Computed values

compound & space group & system & theory & result \\
\hline
Ga3AlP2As2 & Fmm2 & +0.5% biaxial strain in the (100) plane & MS2 & total energy per atom referenced to zero strain 0.596 meV per atom; average in-plane normal stress (+ tensile, − compressive) 0.875 GPa \\
monoclinic Mg$_6$Te$_5$Se & C2/m & -3.6% uniaxial strain along [010] & WC & total energy per atom referenced to zero strain 8.933 meV per atom; uniaxial stress (tension positive) -3.229 GPa \\
hcp nickel & - & +1.5% uniaxial strain along [0001] & PET-OMat-S (machine-learned potential) & total energy per atom referenced to zero strain 2.213 meV per atom; uniaxial stress (tension positive) 4.355 GPa \\
trigonal LaAgSeSO$_8$ & P3m1 & -1.2% biaxial strain in the (0001) plane & DFT (r2SCAN) & total energy per atom referenced to zero strain 1.699 meV per atom; average in-plane normal stress (+ tensile, − compressive) -1.249 GPa \\